Calculated properties

DFT (PBEsol) gives CoF6Pt [R-3] (+1.6% biaxial strain in (10-10), no Poisson relaxation) (remark: doubtful: two programs disagree under PBEsol) a calculated band gap of 0.35 eV.
WC gives Na2Pd3Se4 [Fmmm] a calculated band gap of 0.00 eV.
HSE06 hybrid DFT gives C3Si2 [I-4m2] a calculated band gap of 2.06 eV.
SCAN+rVV10 predicts that AgCuIn3La [P-6m2] has a calculated band gap of 0.00 eV.